Relaxed structures from a DFT study of the ligand transfer F* + TiCl4 → Cl* + TiFCl3, which hands Cl to a top Hf atom (originally bonded to 6 F) on amorphous HfF4

They can include metastable forms and reference structures, such as a clean host or a free molecule. Learned potentials proposed many of the starting structures, and made any amorphous part.

A slab (Cl4F84Hf21Ti), relaxed in r2SCAN+rVV10 with the first 41 atoms held:
110
Lattice="11.8 0 0 0 11.8 0 0 0 27.5" pbc="T T F"
F 5.717 9.584 6
F 1.492 7.548 6.907
F 9.397 2.659 7.144
F 1.214 11.111 7.293
F 5.964 4.958 7.647
F 2.848 3.16 7.697
F 9.274 11.02 7.718
F 5.382 11.571 7.737
F 3.58 6.214 7.822
F 3.494 8.928 7.803
Hf 5.394 9.531 7.841
F 5.854 7.575 8.051
F 11.416 1.073 8.326
F 5.754 2.096 8.572
F 0.294 3.442 8.555
F 7.288 9.639 8.612
F 8.407 6.707 8.658
Hf 2.073 7.484 8.687
Hf 10.201 2.698 8.822
F 10.072 4.825 8.817
F 11.653 7.276 8.796
F 3.118 0.094 8.944
F 1.584 5.478 9.087
Hf 5.205 5.897 9.073
Hf 1.021 11.507 9.11
F 1.482 9.423 9.271
Hf 2.189 3.504 9.42
Hf 8.826 10.73 9.517
Hf 5.036 0.693 9.615
F 9.318 0.978 9.594
F 9.474 8.8 9.646
Hf 9.971 6.732 9.745
F 4.931 10.3 9.732
F 11.016 10.793 9.744
F 8.427 3.249 9.844
F 3.878 7.447 9.807
F 1.375 1.622 9.867
F 7.02 11.754 9.894
F 3.743 4.77 10.005
F 3.712 2.307 10.123
F 6.196 4.356 10.172
F 6.268 6.856 10.528
F 10.857 2.769 10.877
F 1.653 7.363 10.864
F 10.891 5.314 10.99
F 1.721 11.211 11.125
F 6.025 1.928 11.164
F 1.3 3.779 11.304
F 8.664 6.646 11.321
F 11.064 7.733 11.291
F 4.147 0.249 11.471
Hf 7.345 3.404 11.548
F 7.386 8.919 11.503
F 9.028 11.052 11.597
F 8.415 1.658 12.016
F 11.298 0.392 12.114
F 9.143 4.086 12.236
F 6.872 5.183 12.385
Hf 11.348 3.995 12.481
Hf 6.963 7.299 12.466
F 2.313 9.233 12.503
F 4.924 7.144 12.638
F 0.681 5.712 12.742
Hf 0.814 7.774 12.652
F 11.547 9.538 12.838
Hf 2.883 11.167 12.783
F 4.646 10.12 12.858
F 2.38 1.389 13.019
Hf 9.687 0.501 13.116
F 4.203 4.449 13.295
F 10.545 2.388 13.454
F 6.759 2.928 13.496
F 2.516 6.921 13.59
F 4.59 1.434 13.832
F 1.147 3.413 13.758
F 8.481 7.022 13.826
F 10.954 7.266 13.772
F 6.664 8.82 13.893
F 9.489 10.46 14.034
F 1.242 11.12 14.007
F 6.584 11.524 13.983
F 10.538 4.902 14.159
Hf 3.102 2.89 14.32
Hf 4.193 6.253 14.517
F 6.179 6.283 14.462
F 8.384 1.263 14.607
F 1.011 8.598 14.679
F 10.929 0.31 14.8
F 3.512 10.921 14.779
F 4.246 8.357 14.87
Hf 5.396 10.06 14.889
Hf 11.434 10.102 14.917
Hf 6.379 1.602 15.049
F 2.842 4.737 15.199
Hf 9.857 6.524 15.34
F 4.947 3.082 15.447
F 10.232 8.605 15.652
F 2.51 1.955 15.82
F 5.422 0.076 16.02
Cl 8.423 4.581 16.061
F 4.41 6.314 16.39
F 11.316 6.198 16.475
F 6.219 9.422 16.456
F 7.051 2.001 16.748
F 0.231 10.439 16.66
F 8.518 7.18 16.767
Ti 7.643 5.937 18.068
Cl 6.11 4.434 18.387
Cl 6.681 7.648 18.998
Cl 9.278 5.44 19.387

A slab (Cl4F84Hf21Ti), relaxed in r2SCAN+rVV10 with the first 41 atoms held:
110
Lattice="11.8 0 0 0 11.8 0 0 0 27.5" pbc="T T F"
F 5.717 9.584 6
F 1.492 7.548 6.907
F 9.397 2.659 7.144
F 1.214 11.111 7.293
F 5.964 4.958 7.647
F 2.848 3.16 7.697
F 9.274 11.02 7.718
F 5.382 11.571 7.737
F 3.58 6.214 7.822
F 3.494 8.928 7.803
Hf 5.394 9.531 7.841
F 5.854 7.575 8.051
F 11.416 1.073 8.326
F 5.754 2.096 8.572
F 0.294 3.442 8.555
F 7.288 9.639 8.612
F 8.407 6.707 8.658
Hf 2.073 7.484 8.687
Hf 10.201 2.698 8.822
F 10.072 4.825 8.817
F 11.653 7.276 8.796
F 3.118 0.094 8.944
F 1.584 5.478 9.087
Hf 5.205 5.897 9.073
Hf 1.021 11.507 9.11
F 1.482 9.423 9.271
Hf 2.189 3.504 9.42
Hf 8.826 10.73 9.517
Hf 5.036 0.693 9.615
F 9.318 0.978 9.594
F 9.474 8.8 9.646
Hf 9.971 6.732 9.745
F 4.931 10.3 9.732
F 11.016 10.793 9.744
F 8.427 3.249 9.844
F 3.878 7.447 9.807
F 1.375 1.622 9.867
F 7.02 11.754 9.894
F 3.743 4.77 10.005
F 3.712 2.307 10.123
F 6.196 4.356 10.172
F 6.267 6.854 10.531
F 10.857 2.767 10.876
F 1.652 7.361 10.861
F 10.892 5.314 10.99
F 1.722 11.21 11.124
F 6.025 1.929 11.164
F 1.3 3.78 11.303
F 8.666 6.645 11.325
F 11.064 7.737 11.284
F 4.15 0.247 11.47
Hf 7.345 3.405 11.55
F 7.387 8.915 11.507
F 9.026 11.052 11.596
F 8.414 1.658 12.016
F 11.297 0.391 12.115
F 9.143 4.087 12.236
F 6.868 5.182 12.394
Hf 11.349 3.992 12.48
Hf 6.964 7.297 12.47
F 2.313 9.23 12.499
Hf 0.811 7.773 12.648
F 0.679 5.711 12.744
F 4.935 7.135 12.653
F 11.547 9.539 12.834
Hf 2.886 11.162 12.781
F 4.651 10.118 12.856
F 2.38 1.383 13.014
Hf 9.685 0.5 13.116
F 4.19 4.444 13.297
F 10.541 2.387 13.453
F 6.759 2.926 13.497
F 2.517 6.917 13.576
F 4.593 1.43 13.83
F 1.144 3.405 13.753
F 8.466 6.997 13.842
F 10.937 7.268 13.754
F 6.668 8.81 13.901
F 9.489 10.459 14.033
F 1.246 11.113 14.008
F 6.587 11.518 13.983
F 10.545 4.898 14.158
Hf 3.101 2.882 14.316
Hf 4.175 6.251 14.534
F 6.153 6.252 14.509
F 8.384 1.261 14.61
F 1.005 8.586 14.672
F 10.931 0.307 14.799
F 3.517 10.923 14.777
F 4.241 8.364 14.856
Hf 5.398 10.056 14.89
Hf 11.435 10.101 14.912
Hf 6.379 1.6 15.05
F 2.833 4.722 15.205
Hf 9.871 6.519 15.34
F 4.943 3.077 15.445
F 10.232 8.603 15.645
F 2.509 1.942 15.814
F 5.428 0.072 16.022
Cl 8.461 4.57 16.078
F 4.3 6.366 16.411
F 11.35 6.211 16.454
F 6.208 9.41 16.46
F 7.045 2.012 16.748
F 0.237 10.431 16.655
F 8.541 7.173 16.781
Ti 7.661 5.937 18.075
Cl 6.06 4.494 18.318
Cl 6.75 7.659 19.036
Cl 9.258 5.358 19.408

A slab (Cl4F84Hf21Ti), relaxed in r2SCAN+rVV10 with the first 41 atoms held:
110
Lattice="11.8 0 0 0 11.8 0 0 0 27.5" pbc="T T F"
F 5.717 9.584 6
F 1.492 7.548 6.907
F 9.397 2.659 7.144
F 1.214 11.111 7.293
F 5.964 4.958 7.647
F 2.848 3.16 7.697
F 9.274 11.02 7.718
F 5.382 11.571 7.737
F 3.58 6.214 7.822
F 3.494 8.928 7.803
Hf 5.394 9.531 7.841
F 5.854 7.575 8.051
F 11.416 1.073 8.326
F 5.754 2.096 8.572
F 0.294 3.442 8.555
F 7.288 9.639 8.612
F 8.407 6.707 8.658
Hf 2.073 7.484 8.687
Hf 10.201 2.698 8.822
F 10.072 4.825 8.817
F 11.653 7.276 8.796
F 3.118 0.094 8.944
F 1.584 5.478 9.087
Hf 5.205 5.897 9.073
Hf 1.021 11.507 9.11
F 1.482 9.423 9.271
Hf 2.189 3.504 9.42
Hf 8.826 10.73 9.517
Hf 5.036 0.693 9.615
F 9.318 0.978 9.594
F 9.474 8.8 9.646
Hf 9.971 6.732 9.745
F 4.931 10.3 9.732
F 11.016 10.793 9.744
F 8.427 3.249 9.844
F 3.878 7.447 9.807
F 1.375 1.622 9.867
F 7.02 11.754 9.894
F 3.743 4.77 10.005
F 3.712 2.307 10.123
F 6.196 4.356 10.172
F 6.277 6.856 10.525
F 10.868 2.755 10.871
F 1.664 7.345 10.866
F 10.91 5.317 10.992
F 1.707 11.219 11.129
F 6.028 1.939 11.17
F 11.085 7.75 11.247
F 1.315 3.761 11.309
F 8.683 6.675 11.341
F 4.133 0.246 11.481
Hf 7.35 3.419 11.548
F 7.373 8.939 11.486
F 9.018 11.056 11.596
F 8.41 1.666 12.022
F 11.292 0.361 12.134
F 9.161 4.091 12.222
F 6.899 5.211 12.374
Hf 11.363 3.976 12.47
Hf 6.96 7.328 12.469
F 2.272 9.232 12.507
F 4.92 7.198 12.619
Hf 0.798 7.751 12.644
F 0.711 5.684 12.749
F 11.508 9.516 12.84
Hf 2.858 11.16 12.794
F 4.606 10.109 12.873
Hf 9.669 0.497 13.118
F 2.378 1.362 13.084
F 4.219 4.489 13.307
F 10.549 2.368 13.441
F 6.797 2.987 13.508
F 2.521 6.952 13.59
F 10.906 7.201 13.668
F 4.625 1.549 13.814
F 1.142 3.396 13.76
F 8.492 7.149 13.856
F 6.658 8.883 13.877
F 9.441 10.453 14.037
F 6.548 11.585 13.955
F 1.241 11.043 14.067
F 10.559 4.823 14.176
Hf 3.105 2.928 14.338
F 6.189 6.35 14.419
Hf 4.203 6.296 14.513
F 8.382 1.259 14.622
F 0.928 8.535 14.683
F 10.919 0.275 14.796
F 3.563 11.041 14.785
F 4.256 8.407 14.894
Hf 5.416 10.117 14.891
Hf 11.369 10.058 14.902
Hf 6.39 1.694 15.063
F 2.812 4.783 15.175
Hf 9.839 6.441 15.273
F 4.922 3.145 15.476
F 8.46 5.193 15.62
F 10.126 8.53 15.59
F 2.519 1.999 15.847
F 5.51 0.155 16.058
F 11.695 6.142 16.058
F 4.416 6.304 16.38
F 6.234 9.477 16.462
F 7.112 2.309 16.673
F 0.086 10.337 16.685
Cl 1.81 7.638 17.738
Cl 9.694 6.681 17.841
Cl 0.964 4.146 17.955
Ti 0.235 6.187 18.094
Cl 11.784 6.384 20.253

A slab (Cl4F84Hf21Ti), relaxed in r2SCAN+rVV10 with the first 41 atoms held:
110
Lattice="11.8 0 0 0 11.8 0 0 0 27.5" pbc="T T F"
F 5.717 9.584 6
F 1.492 7.548 6.907
F 9.397 2.659 7.144
F 1.214 11.111 7.293
F 5.964 4.958 7.647
F 2.848 3.16 7.697
F 9.274 11.02 7.718
F 5.382 11.571 7.737
F 3.58 6.214 7.822
F 3.494 8.928 7.803
Hf 5.394 9.531 7.841
F 5.854 7.575 8.051
F 11.416 1.073 8.326
F 5.754 2.096 8.572
F 0.294 3.442 8.555
F 7.288 9.639 8.612
F 8.407 6.707 8.658
Hf 2.073 7.484 8.687
Hf 10.201 2.698 8.822
F 10.072 4.825 8.817
F 11.653 7.276 8.796
F 3.118 0.094 8.944
F 1.584 5.478 9.087
Hf 5.205 5.897 9.073
Hf 1.021 11.507 9.11
F 1.482 9.423 9.271
Hf 2.189 3.504 9.42
Hf 8.826 10.73 9.517
Hf 5.036 0.693 9.615
F 9.318 0.978 9.594
F 9.474 8.8 9.646
Hf 9.971 6.732 9.745
F 4.931 10.3 9.732
F 11.016 10.793 9.744
F 8.427 3.249 9.844
F 3.878 7.447 9.807
F 1.375 1.622 9.867
F 7.02 11.754 9.894
F 3.743 4.77 10.005
F 3.712 2.307 10.123
F 6.196 4.356 10.172
F 6.267 6.858 10.514
F 10.859 2.769 10.875
F 1.643 7.39 10.876
F 10.902 5.313 10.988
F 1.718 11.216 11.13
F 6.029 1.932 11.16
F 1.313 3.764 11.306
F 8.649 6.617 11.296
F 11.043 7.722 11.323
F 7.393 8.921 11.443
F 4.15 0.245 11.483
Hf 7.351 3.412 11.552
F 9.027 11.066 11.593
F 8.415 1.668 12.025
F 11.3 0.381 12.121
F 9.149 4.093 12.24
F 6.865 5.193 12.384
Hf 6.966 7.312 12.432
Hf 11.365 3.998 12.479
F 2.312 9.244 12.523
F 4.916 7.19 12.618
F 0.727 5.711 12.717
Hf 0.804 7.772 12.681
Hf 2.864 11.178 12.788
F 11.533 9.534 12.869
F 4.661 10.123 12.864
F 2.404 1.399 13.031
Hf 9.688 0.51 13.12
F 4.23 4.472 13.301
F 10.563 2.387 13.448
F 6.746 2.931 13.49
F 2.531 6.958 13.636
F 8.524 7.116 13.742
F 1.169 3.418 13.761
F 11 7.223 13.84
F 6.707 8.889 13.818
F 4.606 1.441 13.894
F 6.584 11.578 13.92
F 9.472 10.477 14.02
F 1.255 11.129 14.029
F 10.602 4.894 14.156
Hf 3.116 2.912 14.338
F 6.209 6.383 14.415
Hf 4.223 6.271 14.504
F 8.388 1.293 14.629
F 1.014 8.625 14.699
F 10.931 0.312 14.804
Hf 5.444 10.098 14.81
F 3.566 10.952 14.777
F 4.326 8.401 14.906
Hf 11.414 10.104 14.945
Hf 6.405 1.65 15.079
F 2.855 4.759 15.194
Hf 9.744 6.451 15.324
F 4.958 3.125 15.457
F 10.197 8.624 15.64
F 2.526 1.977 15.838
Cl 8.345 4.623 15.9
F 5.544 0.005 16.036
F 6.477 9.341 16.333
F 4.424 6.328 16.374
F 8.249 7.458 16.514
F 11.109 6.257 16.599
F 0.259 10.433 16.674
F 6.984 2.06 16.805
Cl 8.708 11.026 17.177
Ti 8.11 8.958 17.673
Cl 9.847 8.378 18.839
Cl 6.595 8.897 19.218

A slab (Cl4F84Hf21Ti), relaxed in r2SCAN+rVV10 with the first 41 atoms held:
110
Lattice="11.8 0 0 0 11.8 0 0 0 27.5" pbc="T T F"
F 5.717 9.584 6
F 1.492 7.548 6.907
F 9.397 2.659 7.144
F 1.214 11.111 7.293
F 5.964 4.958 7.647
F 2.848 3.16 7.697
F 9.274 11.02 7.718
F 5.382 11.571 7.737
F 3.58 6.214 7.822
F 3.494 8.928 7.803
Hf 5.394 9.531 7.841
F 5.854 7.575 8.051
F 11.416 1.073 8.326
F 5.754 2.096 8.572
F 0.294 3.442 8.555
F 7.288 9.639 8.612
F 8.407 6.707 8.658
Hf 2.073 7.484 8.687
Hf 10.201 2.698 8.822
F 10.072 4.825 8.817
F 11.653 7.276 8.796
F 3.118 0.094 8.944
F 1.584 5.478 9.087
Hf 5.205 5.897 9.073
Hf 1.021 11.507 9.11
F 1.482 9.423 9.271
Hf 2.189 3.504 9.42
Hf 8.826 10.73 9.517
Hf 5.036 0.693 9.615
F 9.318 0.978 9.594
F 9.474 8.8 9.646
Hf 9.971 6.732 9.745
F 4.931 10.3 9.732
F 11.016 10.793 9.744
F 8.427 3.249 9.844
F 3.878 7.447 9.807
F 1.375 1.622 9.867
F 7.02 11.754 9.894
F 3.743 4.77 10.005
F 3.712 2.307 10.123
F 6.196 4.356 10.172
F 6.279 6.872 10.477
F 10.866 2.743 10.879
F 1.622 7.376 10.879
F 10.926 5.301 10.993
F 6.024 1.948 11.171
F 1.698 11.277 11.156
F 1.31 3.753 11.316
F 8.656 6.593 11.275
F 11.022 7.714 11.343
F 7.416 8.912 11.392
F 4.155 0.268 11.507
Hf 7.353 3.418 11.544
F 8.998 11.053 11.601
F 8.393 1.671 12.043
F 11.195 0.309 12.236
F 9.164 4.103 12.227
F 6.855 5.215 12.341
Hf 6.977 7.306 12.387
Hf 11.355 3.962 12.486
F 2.258 9.26 12.5
F 4.945 7.227 12.599
Hf 0.789 7.753 12.688
F 0.715 5.687 12.768
F 4.642 10.074 12.781
Hf 2.873 11.168 12.799
F 11.512 9.51 12.908
Hf 9.557 0.468 13.194
F 2.573 1.398 13.187
F 4.205 4.581 13.302
F 10.514 2.358 13.455
F 6.849 3.079 13.504
F 6.856 11.371 13.512
F 2.557 7.02 13.574
F 8.523 6.995 13.704
F 1.181 3.386 13.774
F 6.801 8.807 13.788
F 10.977 7.178 13.871
F 4.806 1.767 14.098
F 9.438 10.413 14.077
F 1.311 11.085 14.112
F 10.575 4.837 14.191
Hf 3.161 3.068 14.384
F 6.205 6.349 14.424
Hf 4.237 6.417 14.536
Hf 5.673 10.261 14.609
F 8.309 1.345 14.745
F 0.993 8.579 14.711
F 3.804 11.171 14.695
F 10.88 0.272 14.847
F 4.46 8.535 14.842
Hf 11.402 10.077 14.967
F 2.802 4.925 15.176
Hf 6.509 2.176 15.337
Hf 9.708 6.398 15.303
F 5.015 3.588 15.549
F 10.195 8.555 15.671
F 5.976 0.228 15.751
Cl 8.229 4.469 15.846
F 2.7 2.203 15.973
F 6.648 9.507 16.192
F 4.364 6.515 16.41
F 8.194 7.381 16.433
F 10.982 6.119 16.648
F 0.271 10.372 16.693
F 6.779 2.272 17.185
Cl 8.881 10.972 17.314
Ti 8.107 8.923 17.601
Cl 9.717 8.154 18.845
Cl 6.503 8.899 19.05
